* V_O defect in the interface region of a-SiO<sub>2</sub> on a-InGaZnO<sub>4</sub>, interface model 2, 3.2 angstroms inside the InGaZnO<sub>4</sub> (amorphous) from interface 1: HISS (remark: one site in one model; shallow levels aren't counted; the defect moves or rebonds away from this site; a lower structure may be missing) stable charge across the gap of amorphous InGaZnO4 2 e